Computed values

Task: estimate the DFT-r2SCAN result for Cs2Li3At5 in C2/m.
Answer: directional harmonic mean hole mass ⟨1/mh*⟩⁻¹ 0.812 mₑ

Q: What does vdW-DF-C09 give for Sb_Zn⁰ in Cs2K2ZnSb2 in R-3m, #166 (28-site supercell)?
A: The net spin magnetic moment per cell is 1 μB and the maximum atom-resolved spin moment is 0.313 μB.

Task: estimate the vdW-DF3-opt2 result for NaTl2AlF6 in Fm-3m.
Answer: directional harmonic mean hole mass ⟨1/mh*⟩⁻¹ 1.108 mₑ

Task: estimate the DFT-HSE06 result for the (111) surface of Sc2Ir6B in Fm-3m (18.4 Å film).
Answer: workfunction 5.25 eV

Q: What does DFT-PBEsol give for the (10-11) surface of Rh2Co3 in R-3m (4.5 Å film)?
A: The density of states within about 0.2 eV of the Fermi energy is 1.514 states/eV per atom, the spin polarization P close to the Fermi level is -29.74 % and the maximum atom-resolved spin moment is 1.921 μB.

Q: What does TM give for Sb_Ni in fcc Ni (site fraction 1/27) (remark: doubtful: it includes the strain energy of another functional's geometry)?
A: The substitution energy is -0.41 eV.

Q: What does DFT-PBEsol give for MgBe7C4 in P-43m, #215?
A: The bulk modulus B is 183 GPa.

Q: What does PET-OMat-S (machine-learned potential) give for Pb_Ag (site 3 of 4) in Au5Ag4In6 in Cm, #8 (site fraction 1/12)?
A: The substitution energy is -0.20 eV.

Q: What does HISS give for NaErCl4 in P2/c, #13?
A: The maximum atom-resolved spin moment is 2.986 μB.

Task: estimate the rMS-RPBEl result for the (100) surface of Mg4RhCu in I422 (6.3 Å film).
Answer: workfunction 3.29 eV

Task: estimate the DFT-r2SCAN result for Ti2W2AlC3 in P-6m2, #187.
Answer: lattice parameter along the a axis 3.050 angstrom and c 23.68 angstrom

Task: estimate the PET-OMat-S (machine-learned potential) result for a (0001) slab of Nb3C2 in R-3c, #167 (d_slab = 7.5 Å).
Answer: surface energy σ 2.99 J/m2

Task: estimate the optB88-vdW result for modified spinel Zn2SiO4.
Answer: computed widest gap in the density of states around EF 2.387 eV and computed ε(lowest unoccupied) − ε(highest occupied) 2.387 eV
As measured, Zn2SiO4 (willemite, R-3) has a band gap of 5.4 eV.

Task: estimate the DFT-PBEsol result for La2NSeF in C2/m, #12.
Answer: volume per atom 21.4 Å³ per atom

Task: estimate the PBEsol+DMFT result for Zn substituting for Fe in calcite-type FeBO3 in R-3c (1 in 8).
Answer: max. long-lived d moment (PM state) 4.706 μB and largest unscreened (instantaneous) d-shell local moment 4.733 μB

Task: estimate the r2SCAN+rVV10 result for Li_Ir in IrPd7 in Fm-3m, #225 (site fraction 1/4).
Answer: substitution energy -0.94 eV